Computed values

Task: estimate the phonons alone in PBEsol, at 300 K, with spin-orbit coupling result for beta-ReO$_2$.
Answer: phonon contribution to the electrical resistivity at 300 K, including spin-orbit effects 24.15 μΩ cm and electron MFP at 300 K, SOC included 9.6 nm

Q: What does phonons alone in PBEsol, at 300 K, with spin-orbit coupling give for cubic CuTcSc$_2$ (Fm$\bar{3}$m)?
A: The phonon contribution to the electrical resistivity at 300 K, including spin-orbit effects is 12.66 μΩ cm and the electron MFP at 300 K, SOC included is 10.8 nm.

Q: What does phonons alone in PBEsol, at 300 K, with spin-orbit coupling give for tetragonal HfScN$_2$ (P4/mmm)?
A: The phonon contribution to the electrical resistivity at 300 K, including spin-orbit effects is 9.33 μΩ cm and the electron MFP at 300 K, SOC included is 11.7 nm.

Q: What does phonons alone in PBEsol, at 300 K, with spin-orbit coupling give for Ta4NbRe3 (P4/mmm)?
A: The phonon contribution to the electrical resistivity at 300 K, including spin-orbit effects is 5.32 μΩ cm and the electron MFP at 300 K, SOC included is 27.9 nm.